B2 VRu [Pm-3m], Mo substituting for Ru, 1 in 16 by DFT-r2SCAN → unit-cell parameter a 2.990 angstrom, average distance from the dopant site to its 8 nearest neighbors 2.512 angstrom, atomic volume change ΔΩ/Ω_0 0.387 %
MgTa2Pd9 [P4/mmm] by DFT-r2SCAN → unit-cell parameter a 3.929 angstrom, unit cell dimension c 11.82 angstrom
Rh2Ru [P-3m1] by DFT-r2SCAN → unit-cell parameter a 2.682 angstrom, unit cell dimension c 6.574 angstrom, crystallographic density D_x 12.44 g cm⁻³, mean NN distance 2.653 angstrom, smallest interatomic separation 2.653 angstrom
AsB4PSb2 [I-42m] by DFT-r2SCAN → unit-cell parameter a 4.947 angstrom, unit cell dimension c 9.973 angstrom